Relaxed structures from a DFT study of Sc on Si's site next to interstitial C in SiC (P63mc)

They can include metastable forms and reference structures, such as a clean host or a free molecule. Learned potentials proposed many of the starting structures, and made any amorphous part.

A periodic cell (C201ScSi199, charge -1), relaxed in r2SCAN:
401
Lattice="15.3893 0 0 -7.6947 13.3275 0 0 0 20.1545" pbc="T T T"
Si 12.307 0.001 0
Si 10.77 2.665 0.001
Si 13.846 2.665 -0.001
Si -0.004 5.329 -0.002
Si 3.072 5.329 -0.002
Si 6.152 5.327 0.005
Si 9.232 5.328 0
Si 12.308 5.329 -0.001
Si 1.534 7.993 -0.002
Si 4.612 7.994 0.003
Si 7.691 7.994 0.001
Si 3.072 10.662 0.005
Si 6.151 10.661 0.001
Si 9.229 10.66 -0.001
Si -1.546 13.324 0.045
C 3.038 0.008 1.845
C -3.091 10.624 1.845
C 9.249 0.006 1.866
C 12.309 0.001 1.885
C 15.375 0 1.879
C 1.529 2.665 1.883
C 4.59 2.678 1.858
C 7.707 2.677 1.866
C 10.77 2.665 1.889
C 13.845 2.665 1.887
C -0.006 5.328 1.886
C 3.068 5.332 1.884
C 6.151 5.327 1.893
C 9.232 5.329 1.885
C 12.308 5.327 1.887
C -1.545 7.989 1.883
C 1.534 7.989 1.884
C 4.611 7.994 1.89
C 7.688 7.992 1.887
C 10.765 7.985 1.879
C -0.003 10.634 1.858
C 3.071 10.661 1.893
C 6.148 10.66 1.887
C 9.225 10.658 1.885
C -1.553 13.32 1.972
Si -0.007 1.774 2.517
Si 3.07 1.771 2.508
Si 9.227 1.774 2.522
Si 12.307 1.776 2.521
Si 6.146 1.854 2.506
Si -1.543 4.441 2.519
Si 1.533 4.44 2.518
Si 4.603 4.444 2.524
Si 7.697 4.444 2.531
Si 10.769 4.44 2.521
Si -3.084 7.104 2.517
Si -0.006 7.105 2.518
Si 3.07 7.104 2.52
Si 6.149 7.104 2.522
Si 9.229 7.102 2.517
Si -4.629 9.757 2.518
Si -1.548 9.771 2.508
Si 1.533 9.762 2.524
Si 4.609 9.771 2.522
Si 7.686 9.769 2.518
Si -6.176 12.438 2.518
Si -3.178 12.382 2.487
Si 0.061 12.393 2.507
Si 3.08 12.441 2.531
Si 6.148 12.439 2.517
C 6.145 2.071 4.317
C -3.39 12.26 4.269
C 0.249 12.284 4.317
C -0.009 1.776 4.414
C 3.072 1.765 4.407
C 9.23 1.776 4.421
C 12.313 1.779 4.418
C -1.541 4.442 4.415
C 1.531 4.44 4.414
C 10.774 4.444 4.418
C 4.582 4.481 4.419
C 7.72 4.477 4.423
C -3.083 7.102 4.414
C -0.006 7.103 4.414
C 3.072 7.105 4.415
C 6.148 7.107 4.416
C 9.224 7.102 4.41
C -4.66 9.71 4.407
C 1.554 9.725 4.419
C -1.552 9.776 4.407
C 4.611 9.768 4.416
C 7.676 9.764 4.411
C -6.233 12.434 4.407
C 3.12 12.445 4.423
C 6.145 12.434 4.41
Sc -1.574 13.308 4.681
Si 12.325 -0.001 5.038
Si -1.54 2.667 5.038
Si 1.538 2.658 5.032
Si 4.607 2.699 5.023
Si 7.692 2.687 5.047
Si 10.771 2.665 5.041
Si -3.077 5.331 5.038
Si -0.004 5.329 5.036
Si 3.064 5.343 5.039
Si 6.154 5.327 5.034
Si 9.239 5.345 5.038
Si -1.546 8.001 5.032
Si 1.542 7.98 5.039
Si 4.61 7.993 5.035
Si 7.686 7.991 5.033
Si 10.753 7.973 5.035
Si -3.142 10.634 5.014
Si 0.023 10.638 5.023
Si 3.073 10.663 5.034
Si 6.146 10.659 5.033
Si 9.215 10.652 5.023
Si -4.674 13.287 5.014
Si 1.556 13.316 5.047
Si 7.664 13.324 5.035
C 6.88 0.419 6.589
C -1.974 13.077 6.799
C 12.359 0.002 6.932
C 4.625 2.644 6.93
C -1.527 2.671 6.931
C 1.539 2.664 6.927
C 10.8 2.682 6.939
C -3.068 5.34 6.931
C 0.003 5.334 6.928
C 3.075 5.33 6.932
C 6.153 5.328 6.931
C 9.259 5.372 6.932
C -1.541 7.999 6.927
C 1.536 7.996 6.932
C 4.611 7.994 6.928
C 7.685 7.992 6.926
C 10.76 7.981 6.928
C -3.145 10.59 6.919
C 9.208 10.648 6.92
C -0.015 10.681 6.93
C 3.073 10.662 6.931
C 6.147 10.657 6.926
C -4.713 13.306 6.919
C 7.674 13.325 6.928
C 9.384 0.002 6.952
C 7.771 2.796 6.952
Si -4.649 11.533 7.549
Si 1.499 0.883 7.555
Si 4.488 0.86 7.557
Si 10.865 0.899 7.572
Si 13.866 0.893 7.563
Si 3.084 3.549 7.556
Si 0.008 3.559 7.556
Si 6.17 3.552 7.57
Si 9.288 3.63 7.572
Si 12.332 3.567 7.56
Si -1.531 6.225 7.556
Si 1.54 6.221 7.561
Si 4.616 6.217 7.555
Si 7.696 6.22 7.557
Si 10.783 6.232 7.563
Si -3.103 8.855 7.555
Si -0.002 8.894 7.556
Si 3.075 8.887 7.555
Si 6.15 8.883 7.554
Si 9.224 8.877 7.552
Si -1.629 11.454 7.557
Si 7.683 11.548 7.552
Si 1.544 11.564 7.571
Si 4.617 11.553 7.557
Si 8.041 1.089 7.671
C 4.609 0.896 9.449
C -1.537 11.541 9.449
C 1.535 0.891 9.456
C 7.749 0.921 9.501
C 10.801 0.9 9.471
C 13.86 0.894 9.461
C 0.007 3.559 9.455
C 3.081 3.556 9.455
C 6.164 3.554 9.468
C 9.258 3.574 9.471
C 12.326 3.563 9.459
C -1.532 6.224 9.455
C 1.542 6.222 9.458
C 4.62 6.22 9.455
C 7.699 6.221 9.457
C 10.782 6.227 9.461
C -3.078 8.882 9.456
C 0.003 8.887 9.455
C 3.079 8.888 9.455
C 6.156 8.886 9.453
C 9.233 8.885 9.453
C -4.62 11.549 9.452
C 1.542 11.559 9.468
C 4.619 11.555 9.457
C 7.694 11.552 9.453
Si 6.167 0.007 10.036
Si 0.004 0.001 10.08
Si 3.075 -0.001 10.076
Si 9.268 0.004 10.108
Si 12.328 0.003 10.087
Si -1.529 2.671 10.08
Si 1.543 2.667 10.076
Si 4.619 2.668 10.078
Si 7.715 2.694 10.108
Si 10.792 2.677 10.089
Si -3.069 5.338 10.08
Si 0.005 5.334 10.077
Si 3.081 5.332 10.076
Si 6.159 5.334 10.079
Si 9.244 5.345 10.087
Si -4.615 8.001 10.08
Si -1.536 8 10.076
Si 1.541 7.999 10.076
Si 4.618 7.998 10.075
Si 7.695 7.998 10.076
Si -6.157 10.662 10.075
Si -3.081 10.662 10.076
Si 0.002 10.664 10.078
Si 3.081 10.665 10.079
Si 6.157 10.663 10.076
C 6.166 0.006 11.944
C 0.004 0 11.97
C 3.08 0.001 11.966
C 9.249 0.003 11.986
C 12.32 0.001 11.976
C -1.533 2.669 11.97
C 1.543 2.667 11.967
C 4.621 2.668 11.968
C 7.704 2.679 11.986
C 10.781 2.671 11.976
C -3.073 5.335 11.97
C 0.003 5.333 11.967
C 3.081 5.333 11.967
C 6.159 5.335 11.971
C 9.238 5.339 11.976
C -4.616 8.001 11.97
C -1.536 8 11.967
C 1.541 7.999 11.967
C 4.619 7.998 11.966
C 7.696 7.999 11.967
C -6.155 10.663 11.966
C -3.076 10.665 11.966
C 0.004 10.665 11.968
C 3.082 10.664 11.971
C 6.158 10.663 11.967
Si 0.004 1.778 12.597
Si 3.082 1.779 12.595
Si 6.161 1.78 12.594
Si 9.243 1.783 12.608
Si 12.319 1.779 12.602
Si -1.535 4.445 12.598
Si 1.542 4.445 12.596
Si 4.62 4.445 12.598
Si 10.777 4.449 12.602
Si 7.698 4.453 12.609
Si -3.076 7.112 12.597
Si 0.003 7.111 12.596
Si 3.08 7.11 12.596
Si 6.157 7.111 12.598
Si 9.235 7.114 12.601
Si -4.615 9.778 12.597
Si -1.536 9.777 12.595
Si 1.541 9.776 12.598
Si 4.619 9.774 12.598
Si 7.696 9.775 12.597
Si -6.152 12.439 12.597
Si -3.07 12.444 12.587
Si 0.004 12.443 12.594
Si 3.088 12.438 12.609
Si 6.161 12.438 12.601
C 0.001 1.777 14.491
C 3.079 1.778 14.49
C 6.158 1.777 14.491
C 9.237 1.78 14.499
C 12.314 1.778 14.495
C -1.538 4.444 14.493
C 1.54 4.444 14.49
C 4.618 4.444 14.493
C 7.696 4.447 14.5
C 10.774 4.446 14.495
C -3.078 7.11 14.491
C 0.001 7.109 14.49
C 3.079 7.109 14.491
C 6.156 7.11 14.494
C 9.233 7.111 14.494
C -4.616 9.776 14.492
C -1.538 9.775 14.49
C 1.54 9.775 14.493
C 4.618 9.774 14.494
C 7.695 9.774 14.492
C -6.154 12.44 14.492
C -3.074 12.442 14.486
C 0.001 12.442 14.491
C 3.081 12.439 14.5
C 6.158 12.438 14.494
Si 0.001 0 15.114
Si 3.081 0.001 15.113
Si 6.157 0.002 15.115
Si 9.234 0.001 15.119
Si 12.314 0 15.119
Si -1.537 2.667 15.116
Si 1.54 2.667 15.112
Si 4.618 2.665 15.115
Si 7.695 2.666 15.119
Si 10.776 2.668 15.118
Si -3.077 5.333 15.116
Si 0.001 5.332 15.114
Si 3.079 5.333 15.114
Si 6.155 5.334 15.119
Si 9.234 5.335 15.119
Si -4.617 7.999 15.114
Si -1.538 7.997 15.112
Si 1.54 7.997 15.114
Si 4.617 7.997 15.117
Si 7.694 7.998 15.118
Si -6.156 10.663 15.115
Si -3.076 10.665 15.113
Si 0 10.664 15.116
Si 3.079 10.661 15.119
Si 6.156 10.662 15.118
C 3.078 0.001 17.002
C 6.154 0 17.003
C 9.231 0.001 17.007
C 12.311 -0.001 17.004
C 15.386 -0.001 17
C -1.54 2.666 17.003
C 1.536 2.667 16.997
C 4.615 2.664 17.004
C 7.693 2.664 17.007
C 10.773 2.667 17.003
C -3.079 5.331 17.003
C -0.001 5.331 17.001
C 3.077 5.332 17.001
C 6.154 5.332 17.005
C 9.232 5.332 17.004
C -1.54 7.994 16.997
C 1.539 7.996 17.001
C 4.615 7.996 17.005
C 7.692 7.996 17.005
C 10.77 7.995 17
C -3.078 10.663 17.002
C -0.002 10.663 17.004
C 3.077 10.661 17.005
C 6.153 10.661 17.005
C 9.23 10.661 17.001
Si 1.534 0.89 17.627
Si 4.619 0.886 17.64
Si 7.689 0.886 17.644
Si 10.772 0.89 17.634
Si 13.848 0.889 17.634
Si -0.002 3.554 17.633
Si 3.074 3.555 17.63
Si 6.154 3.555 17.636
Si 9.234 3.554 17.634
Si 12.311 3.554 17.636
Si -1.54 6.219 17.633
Si 1.537 6.219 17.634
Si 4.615 6.219 17.637
Si 7.692 6.219 17.638
Si 10.771 6.219 17.634
Si -3.079 8.881 17.627
Si -0.002 8.882 17.63
Si 3.076 8.885 17.637
Si 6.153 8.884 17.638
Si 9.231 8.884 17.635
Si -4.62 11.549 17.631
Si 1.538 11.55 17.636
Si -1.541 11.554 17.64
Si 4.614 11.55 17.638
Si 7.692 11.55 17.635
C 1.526 0.892 19.513
C 4.615 0.885 19.536
C 7.685 0.884 19.541
C 10.772 0.891 19.523
C 13.845 0.889 19.526
C -0.006 3.554 19.526
C 3.067 3.556 19.518
C 6.152 3.553 19.527
C 9.235 3.554 19.523
C 12.309 3.553 19.529
C -1.542 6.216 19.526
C 1.535 6.218 19.526
C 4.613 6.218 19.531
C 7.691 6.217 19.531
C 10.77 6.215 19.526
C -3.082 8.873 19.513
C -0.004 8.876 19.518
C 3.074 8.884 19.531
C 6.151 8.883 19.531
C 9.229 8.882 19.528
C -4.624 11.547 19.519
C 1.536 11.549 19.527
C 4.612 11.55 19.531
C 7.689 11.549 19.528
C -1.544 11.552 19.536
Si 3.06 0.003 20.136
Si 9.236 0.002 20.149
Si 15.382 0.001 20.149
Si 1.532 2.665 20.149
Si 4.604 2.669 20.143
Si 7.697 2.668 20.149
Si -1.543 7.992 20.149
Si 10.769 7.991 20.149
Si -3.084 10.646 20.136
Si -0.004 10.65 20.143
